* Pb₂MnReO₆ (C2/m, No. 12): r²SCAN+U density of states at the Fermi level 0.25 per eV per atom
* Y₃CrAl₃Sn₂ (P-62m, No. 189): r2SCAN meta-GGA density of states at the Fermi level 0.24 per eV per atom
* CaRu2Sb3 (Cmcm): r2SCAN meta-GGA density of states at the Fermi level 0.48 per eV per atom
* La₆Rh₃Cu (P2₁/m, No. 11): r2SCAN meta-GGA density of states at the Fermi level 0.61 per eV per atom
* Zr₆CoBi₂ (P-62m, No. 189): r2SCAN meta-GGA density of states at the Fermi level 0.66 per eV per atom
* TiMn₂Rh₃ (Cmmm, No. 65): r2SCAN meta-GGA density of states at the Fermi level 0.23 per eV per atom
* Ti3Pd12Al (P4/mmm): r2SCAN meta-GGA density of states at the Fermi level 0.17 per eV per atom
* La3HfN4 (Cmmm): r2SCAN meta-GGA density of states at the Fermi level 0.19 per eV per atom
* La₄Mg₃Al (R-3m, No. 166): r2SCAN meta-GGA density of states at the Fermi level 1.09 per eV per atom
* Eu₃Cu₈Sn₄ (P6₃mc, No. 186): r2SCAN meta-GGA density of states at the Fermi level 0.53 per eV per atom
* Ni2Pt3Ge (Cmmm): r2SCAN meta-GGA density of states at the Fermi level 0.69 per eV per atom
* CaBi₂F₁₁ (Ibam, No. 72): r2SCAN meta-GGA density of states at the Fermi level 0.22 per eV per atom